[PBE0-D3(BJ)//ωB97X-D3(BJ)] splitting of a free CH₂FBr molecule into neutral CH₂Br and F fragments (remark: not checked against measurements): bond dissociation energy at 0 K = 4.57 eV
[r2SCAN-D4//ωB97X-D3(BJ)] cleavage of the Mg(SiH₃)–SiH₃ bond in gas-phase Mg(SiH₃)₂ (remark: not checked against measurements): bond dissociation energy at 0 K = 2.31 eV
[PBE0-D3(BJ)//ωB97X-D3(BJ)] gas-phase dissociation GaMe3(NH3) → GaMe3 + NH3 (remark: not checked against measurements): bond dissociation energy at 0 K = 0.66 eV
[CCSD(T)//ωB97X-D3(BJ)] splitting of a free ZrOI₂ molecule into neutral ZrOI and I fragments (remark: not checked against measurements): bond dissociation energy at 0 K = 3.64 eV
[ωB97M-V//ωB97X-D3(BJ)] gas-phase dissociation IrCp(CO)(NH3) → IrCp(CO) + NH3 (remark: not checked against measurements; a ground state's spin is unsure): bond dissociation energy at 0 K = 1.52 eV
[r2SCAN-D4//ωB97X-D3(BJ)] gas-phase dissociation Te(iPr)F → Te(iPr) + F (remark: not checked against measurements; a structure keeps a stray imaginary mode): bond dissociation energy at 0 K = 3.57 eV
[ωB97M-V//ωB97X-D3(BJ)] gas-phase dissociation TeMe(NCO) → Te(NCO) + CH3 (remark: not checked against measurements): bond dissociation energy at 0 K = 2.22 eV
[ωB97M-V//ωB97X-D3(BJ)] splitting of a free CrBr₄ molecule into neutral CrBr₃ and Br fragments (remark: not checked against measurements; unsure, as CCSD(T) disagrees): bond dissociation energy at 0 K = 1.60 eV